Computed values

According to DFT (r2SCAN), InNb6S8 in P-3, No. 147 has a magnetic moment per atom of 0.00 μ_B/atom.

According to DFT (r2SCAN), ordered Sr0.25Ca0.75AlGe in P-6m2, No. 187 has a magnetic moment per atom of 0.00 μ_B/atom.

At the r2SCAN+rVV10 level, GeS in Cmcm, No. 63 shows a magnetic moment per atom of 0.00 μ_B/atom.

At the r2SCAN+rVV10 level, Mg3BiN in P63/mmc (remark: the magnetic order is undecided) shows a magnetic moment per atom of 0.01 μ_B/atom.

At the r2SCAN+rVV10 level, ordered SiAs0.5P0.5 in R3m, No. 160 shows a magnetic moment per atom of 0.00 μ_B/atom.

According to DFT-PBEsol, ScW2B4 in Immm, No. 71 has a magnetic moment per atom of 0.00 μ_B/atom.

According to DFT (r2SCAN), TiP-type HfAs in P6_3/mmc, No. 194 has a magnetic moment per atom of 0.00 μ_B/atom.

According to rev-vdW-DF2, CdTaS2 in P63/mmc has a magnetic moment per atom of 0.00 μ_B/atom.